{"compound": "tetragonal YSeS", "space_group": "P4/nmm", "method": "PBEsol", "ρ [g cm⁻³]": 5.40, "density of states at the Fermi energy [per eV per atom]": 0.16}
{"compound": "rhombohedral YBiN2", "space_group": "R-3m", "method": "r2SCAN+rVV10", "ρ [g cm⁻³]": 8.68, "cohesive energy (E_coh) [eV per atom]": 4.77}